DFT results

crystal  system  method  remark  reaction energy per N atom for NH₃(g) → N* + 3/2 H₂(g), negative if exothermic [eV]
atomic N overlayer on Al₃Ti(110) with Al termination  N coverage of 5.7 atoms/nm²  rev-vdW-DF2  this method missed its lab check on pure metals  -0.48
atomic N overlayer on ZrSi₂(021) with Si termination  axes c < a < b, 9.8 N atoms/nm²  rev-vdW-DF2  this method missed its lab check on pure metals; the layer reconstructs the surface, and other reconstructions may be lower  -0.13